Simulation summary

CeLaTe₆, 2D form, +0.5% biaxial strain in its plane by PBEsol → E(ε) − E(0) 0.656 meV atom⁻¹, average in-plane stress (tensile positive) 0.993 N/m
Pd₂Ni₂SiGe₃ in Pm, -1.5% uniaxial strain along [100] by r2SCAN → length of lattice vector a 5.402 Å, cell length b 3.509 Å, c-axis length 6.062 Å, volumetric mass density 8.328 g/cc, mean nearest-neighbour (NN) spacing 2.376 Å, shortest Si–X distance (X in the first shell) 2.365 Å
SnGeO₂, 2D form by PET-OMAD-S (machine-learned potential) (remark: doubtful: it relaxed to a cell whose proportions differ from the given one's by over 8%) → average in-plane Young's modulus Y2D 42.02 N/m
Li2Mn2PAs in P4mm by PBEsol → density of states within about 0.2 eV of the Fermi energy 0.402 states/eV per atom, largest atomic spin magnetic moment 2.962 μB
LuF₃ in P3̄c1, +2.4% uniaxial strain along [0001] by PBEsol → V/N 10.6 Å³/atom
Li₂SrTaNbO₇ in I4mm, -3% uniaxial strain along [001] by PBEsol → V/N 11.5 Å³/atom
InSb-I by PBEsol0 (remark: doubtful: the run may have ended in a false, metastable or unconverged electronic or spin state) → calculated VBM–CBM gap 0.00 eV; vs experiment: band gap = 0.18 eV (zincblende, 298 K)
Ga2NP in P-4m2, -2.4% uniaxial strain along [100] by PBE → E(ε) − E(0) 5.174 meV atom⁻¹, σ (uniaxial, tension positive) -4.405 GPa